{"formula": "Pt4NiCu5", "sg": "C2/m", "case": "(110) surface, 10.9 Å film", "xc": "DFT-PBEsol", "net magnetic moment [μB per atom]": 0.08}
{"formula": "ordered Cd0.5Zn0.5S (0 1 0)", "sg": "Cm", "case": "9.8 Å thick film", "xc": "r²SCAN+D4", "electron affinity [eV]": 3.85}
{"formula": "zirconium gold arsenide Zr4AuAs", "sg": "P4/mcc", "xc": "HSE12s+SOC", "calculated band gap [eV]": 0.00}
{"formula": "cesium rubidium gold chloride CsRbAuCl", "sg": "R3m", "case": "(11-20)-oriented surface, 9.6 Å thick film", "xc": "r²SCAN+D3(BJ)", "electron affinity [eV]": 1.45}
{"formula": "Sb2Se2Te", "sg": "R3m", "case": "Si_Te defect, 14.3% Si substitution", "xc": "r²SCAN+D3(BJ)", "lattice constant a [Å]": 4.088, "lattice constant c [Å]": 29.26, "mean distance from the doped site to its 3 nearest neighbours [Å]": 2.657, "change in volume per atom [%]": -2.121}
{"formula": "strontium palladium silicide SrPd6Si4", "sg": "P-6m2", "case": "Ag_Pd defect (12-fold site), 1 out of 18", "xc": "DFT-PBEsol", "density of states within about 0.4 eV of the Fermi level [states/eV per atom]": 0.395}
{"formula": "strontium pyroniobate", "sg": "C2/m", "xc": "DFT-HSE06", "calculated band gap [eV]": 5.68, "experimental value": "Sr2Nb2O7 (phase not stated): band gap = 3.9 eV (indirect, with tail to 3.4 eV, photoelectrolysis quantum efficiency)"}
{"formula": "C15 lanthanum dialuminide", "case": "Ga_Al defect, 1 out of 16", "xc": "vdW-DF3-opt1", "density of states within about 0.4 eV of the Fermi level [states/eV per atom]": 0.610}
{"formula": "Ta2W2S7Se", "sg": "Cm", "case": "nanosheet, 1L", "xc": "HSE06+D3(BJ)", "calculated band gap [eV]": 0.45}
{"formula": "BaZnS2O8", "sg": "P-3", "case": "neutral V_S defect, 36-atom supercell, elemental reference states", "xc": "DFT-PBEsol", "formation energy [eV]": 13.75}
{"formula": "magnesium cadmium zinc oxide MgCdZn2O4", "sg": "P2/m", "case": "neutral Cd_Mg defect, 32-atom supercell, elemental reference states", "xc": "AM05", "remark": "doubtful: it includes the strain energy of another functional's geometry", "formation energy [eV]": 3.38}
{"formula": "GaAl4P2As3", "sg": "R3m", "case": "neutral P_As defect (site 2 of 3), supercell of 70 atoms", "xc": "DFT-r2SCAN", "mean outward shift of the defect site's first shell of neighbours [Å]": -0.060, "largest shift of a host atom [Å]": 0.062}
{"formula": "Ti-Ir-Pd-Cu compound TiIrPdCu", "sg": "F-43m", "xc": "DFT (LDA)", "density of states within about 0.4 eV of the Fermi level [states/eV per atom]": 0.396}
{"formula": "barium nickel germanide BaNiGe", "sg": "Pnma", "case": "(1 0 0)-oriented surface, 8.8 Å thick film", "xc": "optB88-vdW", "remark": "doubtful: it includes the strain energy of another functional's geometry", "surface energy [J/m²]": 0.86}
{"formula": "NaCu3ZrTeSeS2", "sg": "Cm", "xc": "DFT-HSE06", "mean electron effective mass [electron masses]": 0.52}
{"formula": "In4N3As", "sg": "P3m1", "case": "neutral V_N defect (site 1 of 3), supercell of 32 atoms", "xc": "DFT-HSE06", "calculated gap between filled and empty levels [eV]": 0.000}
{"formula": "HoTiGe", "sg": "P4/nmm", "xc": "WC", "net magnetic moment [μB per atom]": 1.27}
{"formula": "Sc-Ir-In compound Sc3Ir2In3", "sg": "P-62m", "xc": "r²SCAN+D3(BJ)-ATM+SOC", "density of states within about 0.2 eV of the Fermi level [states/eV per atom]": 0.665}
{"formula": "Y-Ni-Zn compound Y2NiZn", "sg": "Fm-3m", "xc": "DFT (LDA)", "Poisson's ratio (Hill average)": 0.337}
{"formula": "RbBrF2", "sg": "R-3m", "xc": "HSE12s", "calculated band gap [eV]": 4.87}
{"formula": "Ba3NiGe2O8", "sg": "P-3m1", "xc": "PBEsol+DMFT", "largest lasting moment of a d shell in the paramagnet [μB]": 1.877, "largest instantaneous moment of a d shell [μB]": 1.911}
{"formula": "Cd2OSe (1 0 0)", "sg": "Pnma", "case": "9.0 Å thick film", "xc": "r²SCAN+D4", "remark": "doubtful: it includes the strain energy of another functional's geometry", "surface energy [J/m²]": 0.58}
{"formula": "BaIrGe3", "sg": "I4mm", "case": "Ga substituting for Ge (4-fold site), 1 in 15", "xc": "DFT-HSE06", "substitution energy [eV]": 0.18}
{"formula": "Ca3Zn8In3", "sg": "C2/m", "xc": "HISS", "density of states within about 0.4 eV of the Fermi level [states/eV per atom]": 0.295}
{"formula": "Fe2PtAl3", "sg": "P4/mmm", "case": "(110) surface, 8.2 Å film", "xc": "DFT-PBEsol", "surface energy [J/m²]": 2.02}
{"formula": "vanadium tungsten silicide VW2Si6", "sg": "I4/mmm", "xc": "DFT-r2SCAN", "volume [Å³ per atom]": 13.1}
{"formula": "Nb-Pd-Cu compound NbPdCu4", "sg": "F-43m", "case": "Mo_Nb defect, 1 out of 4", "xc": "DFT-HSE06", "remark": "doubtful: it includes the strain energy of another functional's geometry", "substitution energy [eV]": 1.83}
{"formula": "calcium silver oxide CaAg2O4", "sg": "I41/a", "case": "Pd_Ag defect, 1 out of 8", "xc": "DFT-r2SCAN", "remark": "doubtful", "calculated widest gap near the Fermi level [eV]": 0.492}
{"formula": "Nb-Mn-Fe-Al compound NbMnFeAl", "sg": "F-43m", "case": "(1 1 0)-oriented surface, 4.2 Å thick film", "xc": "TASK", "density of states within about 0.2 eV of the Fermi level [states/eV per atom]": 0.584, "spin polarisation near the Fermi level [%]": -33.52, "largest spin moment on one atom [μB]": 3.432}
{"formula": "trititanium aluminide", "sg": "P63/mmc", "case": "Rh_Al defect, 1 out of 6", "xc": "DFT-HSE06", "calculated gap between filled and empty levels [eV]": 0.000}
{"formula": "TaNbW2Ru4Co8", "sg": "I4mm", "xc": "SevenNet-0 (machine-learned potential)", "formation energy [eV per atom]": -0.11}
{"formula": "Be4SO3", "sg": "Imma", "xc": "MVS", "onset of strong absorption (10 per μm) [eV]": 7.243, "reflectance at 589 nm [%]": 9.504, "refractive index at 589 nm": 1.891, "extinction coefficient at 589 nm": 0.000, "refractive index at 193 nm": 2.257, "extinction coefficient at 193 nm": 0.036}